With PBEsol, we obtain for Hf3O [P312] a V/N of 16.7 A^3/atom. With r²SCAN, we obtain for an ultrathin sheet of GaTe a me* of 0.27 mₑ. With r²SCAN, we obtain for MgCdHgSe3 [P3m1] (-1.6% biaxial strain in the (11-20) plane) a hole effective mass mh* harmonically averaged over directions of 0.196 mₑ, an energy relative to the unstrained structure of 3.550 meV atom⁻¹ and a mean in-plane stress σ∥ (positive = tensile) of -1.188 GPa. Calculations on ZnCuO2 [P3m1] with PBEsol (remark: doubtful) yield a density ρ of 5.818 g cm⁻³. With MACE-MPA-0 (machine-learned potential), we obtain for CsCl-type AlIr (-2% uniaxial strain along [111]) a lowest Γ-point phonon frequency excluding acoustic modes (imaginary reported as negative) of 250.7 cm^-1. Calculations on SnNiC [F-43m] with PBEsol yield an average DOS within approximately ±0.2 eV of the Fermi level of 0.420 states/eV per atom and a ⟨vF⟩ of 5.170 10⁵ m/s. Calculations on ordered Ga0.5Al0.5P0.5Sb0.5 [Pmm2] with PBEsol yield a V/N of 24.3 A^3/atom. With CHGNet 0.3.0 (machine-learned potential), we obtain for Ni2SeO [P4/mmm] a bulk modulus B0 of 148 GPa.